{"formula": "a-InGaZnO4 cooled at a rate of 3 × 10¹² K/s", "case": "In atom (bonded to 4 O; 3.80 Å from the defect) at an O vacancy (charge +2; the missing O was bonded to 2 In, 1 Ga and 1 Zn; nearest metals Zn at 2.0 Å, In at 2.4 Å, Ga at 2.6 Å, In at 2.8 Å and Zn at 3.2 Å)", "xc": "HSE06 on r2SCAN geometries", "remark": "such values missed their lab check, which had only other elements; a learned potential made the glass", "¹¹⁵In C_Q [MHz]": -226}
{"formula": "amorphous phase of In-Ga-Zn-O with 4:2:3 cation stoichiometry", "case": "In atom (neighbours O at 2.11, 2.11, 2.20, 2.21 and 2.53 Å; H at 1.79 Å; nearest metal Ga at 3.32 Å; 1.79 Å from the defect) at an O vacancy holding one H (charge -1; as H on metal; the missing O was bonded to 3 In; nearest metals In at 1.7 Å, In at 2.1 Å, In at 2.3 Å, Ga at 3.0 Å and Zn at 3.1 Å)", "xc": "LAK on r2SCAN geometries", "remark": "such values missed their lab check, which had only other elements; a learned potential made the glass; it may ionize in a larger cell; metals trap two of the electrons, and in HSE06 such forms are almost never as stable as charge +1", "¹¹⁵In C_Q [MHz]": 301, "EFG asymmetry parameter η": 0.70}